Task: estimate the r2SCAN result for interstitial O in loosely packed, low-density amorphous InGaZnO4 (4.75 g/cm³) (charge -1, with O bonded to Ga at 2.06 Å, Zn at 2.08 Å, Zn at 2.18 Å, In at 2.28 Å) (remark: a learned potential made the glass).
Answer: net atomic charge of that O from Bader analysis -1.07 e